r2SCAN+rVV10 predicts that Cs4KCuO2S (space group P4/mmm, No. 123) has an absolute value of the nuclear quadrupole coupling constant of sulfur of 2.97 MHz and a frequency of the uppermost S NQR line of 1.48 MHz.
r2SCAN+rVV10 gives C16H12ClFO3S (space group P-1, No. 2) an absolute value of the nuclear quadrupole coupling constant of chlorine of 68.9 MHz, a frequency of the uppermost Cl NQR line of 34.5 MHz, an EFG V_zz (F) of 27.3 ×10²¹ V/m² and an electric field gradient asymmetry η at the fluorine nucleus of 0.21.
r²SCAN gives Rb2Zr(PO4)2 (space group P-3) an absolute value of the nuclear quadrupole coupling constant of zirconium of 5.61 MHz, a frequency of the uppermost Zr NQR line of 1.68 MHz, an EFG V_zz (P) of -2.82 ×10²¹ V/m² and an electric field gradient asymmetry η at the phosphorus nucleus of 0.00.
r²SCAN predicts that V2CrAl (space group P4/mmm, No. 123) has an absolute value of the nuclear quadrupole coupling constant of chromium of 9.20 MHz, a frequency of the uppermost Cr NQR line of 4.60 MHz, an EFG V_zz (Al) of -1.16 ×10²¹ V/m², an electric field gradient asymmetry η at the aluminum nucleus of 0.00, an absolute value of the nuclear quadrupole coupling constant of aluminum of 4.12 MHz and a frequency of the uppermost Al NQR line of 1.24 MHz.